Simulation summary

Calculations on Hf1 Mg1 Nb6 O11 (P2₁/m, no. 11) with r²SCAN0 yield a formation energy from the elements of -2.75 eV per atom.

With r2SCAN meta-GGA, we obtain for Be15 Se16 Zn1 (C2/m, no. 12) a volumetric mass density of 4.69 g/cc, an energy relative to the most stable decomposition products of 536 meV per atom and a cohesive energy (E_coh) of 3.49 eV per atom.

Calculations on C4 Ce1 Nb2 Ta1 (R-3m, no. 166) with r2SCAN meta-GGA yield a mean surface energy of the equilibrium morphology of 1.42 J/m^2, a flatness of the equilibrium crystal shape of 1, an elongation of the equilibrium morphology of 1.05, a sphericity of the equilibrium crystal shape of 0.82 and an energy of formation of a 5 nm nanocrystal of -0.415 eV per atom.

With r2SCAN meta-GGA, we obtain for N9 Sc4 Tl2 Zr6 (P-3m1, no. 164) a formation energy from the elements of -1.75 eV per atom.

Calculations on In16 O55 Se1 Sn16 (Cmm2, no. 35) with r2SCAN meta-GGA yield an average volume per atom of 12.4 Å³/atom.

Calculations on Ni3 O10 Sr4 (I4/mmm, no. 139) with HSE06 hybrid DFT yield a computed energy band gap of 0.00 eV.

Calculations on Al16 Hf7 N1 O39 P1 (P1, no. 1) with r²SCAN0 yield a computed energy band gap of 6.73 eV.

With r2SCAN meta-GGA, we obtain for L12 Ni₃Pt (110) an electron work function of 4.58 eV.

With r2SCAN meta-GGA, we obtain for Gd3 In1 O6 (21-34) (R-3, no. 148) an E_surf of 1.24 J/m^2.

With HSE06 hybrid DFT, we obtain for Bi6 Cl2 Cs2 O3 S6 (C2/m, no. 12) a computed energy band gap of 1.07 eV.

With r2SCAN meta-GGA, we obtain for La3 Tl1 (Pm-3m, no. 221) a B0 of 36 GPa.

Calculations on Ni2 Rh1 Si6 (Immm, no. 71) with r2SCAN meta-GGA yield a volumetric mass density of 5.28 g/cc, an energy relative to the most stable decomposition products of -10 meV per atom, a cohesive energy (E_coh) of 5.19 eV per atom and a total DOS at the Fermi energy of 0.12 per eV per atom.

With r2SCAN meta-GGA, we obtain for La1 Pd3 S4 (Pm-3n, no. 223) a B0 of 108 GPa.

With r2SCAN meta-GGA, we obtain for N4 Sc1 Ti5 (C2/m, no. 12) a B0 of 205 GPa.

Calculations on beta-TeO₃ with r²SCAN+rVV10 for the defects, against the other code's G0W0 band edges yield a Fermi-level limit for hole doping measured upward from the one-shot GW valence band top of 1.38 eV and a depth of the n-type pinning level below the G₀W₀ quasiparticle CBM of -1.95 eV.

Calculations on Mo1 N2 (P-6m2, no. 187) with r2SCAN meta-GGA yield an average volume per atom of 9.4 Å³/atom.

With HSE06+D3, we obtain for Mg5 S4 Se1 (R-3m, no. 166) a net magnetization of 0.00 μ_B/atom.

Calculations on K29Li3Si32 (R-3) with r²SCAN+rVV10 yield a formation energy from the elements of -0.15 eV per atom.

Calculations on Al1 Ge1 Pt3 Si1 (P2₁/c, no. 14) with r2SCAN meta-GGA yield a shear modulus of 72 GPa and a Young's modulus (Y) of 190 GPa.

With r²SCAN+rVV10, we obtain for the (10-10) surface of Ca3TeSe2 (P63/mmc) an IP of 4.54 eV.

With r2SCAN meta-GGA, we obtain for Ce1 Nb1 O4 (I4₁/amd, no. 141) (remark: the magnetic order is undecided) a net magnetization of 0.17 μ_B/atom.

With HSE06 hybrid DFT, we obtain for Ir1 Pr3 Te4 (Cc, no. 9) (remark: 4f levels left out) a computed minimum vertical gap between the valence and conduction bands of 0.91 eV and a computed band gap in the presence of spin-orbit coupling of 0.85 eV.

Calculations on Cu1 In1 P4 Si2 (I-4, no. 82) with r2SCAN meta-GGA yield an ε_elec from r2SCAN of 11.28.

Calculations on Pd3 S2 Se6 (R-3, no. 148) with r²SCAN+rVV10 yield a mean surface energy of the equilibrium morphology of 0.56 J/m^2, an area fraction of the dominant facet family in the Wulff shape of 51 %, a flatness of the equilibrium crystal shape of 1, an elongation of the equilibrium morphology of 1.07, a sphericity of the equilibrium crystal shape of 0.93 and an energy of formation of a 5 nm nanocrystal of -0.155 eV per atom.